Simulation summary

Q: What does r²SCAN, for one domain at 0 K give for Sm3NbO7 (Amm2)?
A: The size of the longitudinal piezoelectric coefficient d along c is 18.1 pC/N.

Q: What does DFT (r2SCAN) give for Mg3Al3C3N (P3m1)?
A: The net moment is 0.00 μB/atom.

Task: estimate the r²SCAN+rVV10 result for Li2Zn2In3P5 (I-4m2).
Answer: net moment 0.00 μB/atom

Task: estimate the r²SCAN+rVV10 result for KLi5Se3 (Amm2).
Answer: energy above competing phases 27 meV/atom

Task: estimate the DFT (r2SCAN) result for SrTaN2 (R-3m).
Answer: share of sunlight that a flat surface absorbs 53 %, transmittance of daylight through a film 200 nm thick 1 % and ratio of the second-greatest to the greatest of the three principal plasma energies 1

Task: estimate the r²SCAN+rVV10 with independent particles and G0W0's gap, where absorption reaches 1 per μm result for Al2WO6 (P-31m) (remark: by direct transitions alone, 0.45 eV above the indirect gap).
Answer: photon energy at which absorption reaches 1 per μm 4.60 eV

In the lab, SnO2 (tetragonal, P42/mnm) shows a formation enthalpy of -580.7 kJ/mol (298 K).
Q: What does r²SCAN+rVV10 give for SnO2 (Pnma)?
A: The energy of formation is -1.84 eV/atom.

Q: What does DFT (PBE) give for NaAu4Hg2 (R-3m)?
A: The density is 12.92 g/cm³, the energy above competing phases is 46 meV/atom, the cohesive energy is 2.07 eV/atom and the states at Fermi level is 0.27 per eV per atom.